{"formula": "Co2Ni3Si10", "sg": "C2/m", "xc": "GGA-PBE", "density of states within about 0.4 eV of the Fermi level [states/eV per atom]": 0.195}
{"formula": "ordered SnS1.5Te0.25Se0.25", "sg": "Pm", "xc": "PBE+D3(BJ)", "energy of formation [eV/atom]": -0.44}
{"formula": "Ta2Mo3", "sg": "Fmmm", "case": "(010) surface, 4.6 Å film", "xc": "r²SCAN", "density of states within about 0.2 eV of the Fermi level [states/eV per atom]": 1.161}
{"formula": "BaAg2SnSe4", "sg": "I222", "case": "(010) surface, 11.6 Å film", "xc": "GGA-PBEsol", "ionization energy [eV]": 5.35}
{"formula": "TaFe2", "sg": "Fd-3m", "xc": "GGA-PBE", "density of states within about 0.4 eV of the Fermi level [states/eV per atom]": 1.211, "spin polarisation near the Fermi level [%]": -12.30, "largest spin moment on one atom [μB]": 1.342}
{"formula": "As2Se3", "case": "2D form", "xc": "GGA-PBEsol", "calculated band gap [eV]": 1.85}
{"formula": "Zr2Rh2BiSb", "sg": "R3m", "case": "(11-20) surface plane, 9.0 Å slab", "xc": "revPBE", "remark": "doubtful: it includes the strain energy of another functional's geometry", "surface energy [J/m2]": 1.30}
{"formula": "YScAs2", "sg": "P4/mmm", "case": "(110) surface plane, 5.6 Å slab", "xc": "GGA-PBE", "remark": "doubtful: it includes the strain energy of another functional's geometry", "surface energy [J/m2]": 0.60}